* Ba2RhPd in R3m, +2.25% uniaxial strain along [1-100]: SCAN+rVV10 DOS near E_F (about ±0.2 eV) 0.541 states/eV per atom, Fermi velocity averaged over the Fermi surface 3.096 10⁵ m/s, energy relative to the unstrained structure 2.207 meV per atom, uniaxial stress σ (positive in tension) 1.066 GPa
* BaMgAu2Ga in No. 119: HSE12 DOS near E_F (about ±0.2 eV) 0.376 states/eV per atom
* Ta2NbSi in No. 40, +1% (010) biaxial strain: HSE06 hybrid DFT DOS near E_F (about ±0.2 eV) 0.755 states/eV per atom, energy relative to the unstrained structure 2.781 meV per atom, mean biaxial stress (tension positive) 2.908 GPa
* Co3N (tricobalt nitride) in No. 187: DFT (PBEsol) DOS near E_F (about ±0.2 eV) 0.767 states/eV per atom, Fermi velocity averaged over the Fermi surface 2.357 10⁵ m/s, spin polarisation in the vicinity of the Fermi level -63.71 %, largest local magnetic moment (spin contribution) 1.914 Bohr magnetons
* Hf2NbRu2Cu in No. 99: r2SCAN meta-GGA DOS near E_F (about ±0.2 eV) 0.340 states/eV per atom, directionally averaged bare plasma frequency 2.850 eV, in-plane Drude plasma frequency 3.119 eV, product of resistivity and electron mean free path, averaged over directions 31.89 10⁻¹⁶ Ω m², ab-plane ρ × λ 26.30 10⁻¹⁶ Ω m²
* Na2Rh in No. 225, under 2 GPa pressure: SCAN DOS near E_F (about ±0.2 eV) 1.358 states/eV per atom, Fermi velocity averaged over the Fermi surface 1.148 10⁵ m/s, spin polarisation in the vicinity of the Fermi level -92.36 %, largest local magnetic moment (spin contribution) 0.840 Bohr magnetons
* ZrSnSe3Te in P3m1: DFT-LDA DOS near E_F (about ±0.2 eV) 0.266 states/eV per atom
* CaPtGa6 in No. 123: PBEsol+SOC DOS near E_F (about ±0.2 eV) 0.299 states/eV per atom
* Ba4PtP in No. 10, +1% (010) biaxial strain: DFT (PBEsol) DOS near E_F (about ±0.2 eV) 0.680 states/eV per atom, energy relative to the unstrained structure 0.820 meV per atom, mean biaxial stress (tension positive) 0.280 GPa
* HfNb2Mo3 in No. 38: DFT (PBEsol) DOS near E_F (about ±0.2 eV) 0.876 states/eV per atom, isotropic shear modulus μ (Hill approximation) 69.19 GPa, isotropic Young's modulus in the Voigt–Reuss–Hill (VRH) scheme 186.4 GPa, directionally averaged bare plasma frequency 6.696 eV, product of resistivity and electron mean free path, averaged over directions 6.874 10⁻¹⁶ Ω m², Hill-averaged Poisson ratio 0.347
* ordered Mg0.5Zn0.5Cu2 in No. 216: DFT-LDA DOS near E_F (about ±0.2 eV) 0.391 states/eV per atom
* Pd2Cu2InSn in No. 107, -0.8% (110) biaxial strain: PBEsol+SOC DOS near E_F (about ±0.2 eV) 0.425 states/eV per atom
* Zr2Si (dizirconium silicide) in No. 140: AM05 DOS near E_F (about ±0.2 eV) 0.540 states/eV per atom
* SrCuIn2Ge in I4mm: r2SCAN+SOC DOS near E_F (about ±0.2 eV) 0.239 states/eV per atom
* La3SnO in Pm-3m, +0.8% biaxial strain in the (001) plane: WC DOS near E_F (about ±0.2 eV) 1.035 states/eV per atom
* Hf3Co2In3 in No. 189: DFT (PBEsol) DOS near E_F (about ±0.2 eV) 0.500 states/eV per atom, isotropic shear modulus μ (Hill approximation) 66.85 GPa, isotropic Young's modulus in the Voigt–Reuss–Hill (VRH) scheme 172.1 GPa, elastic stiffness constant C11 222.5 GPa, elastic stiffness constant C12 94.18 GPa, elastic stiffness constant C13 99.03 GPa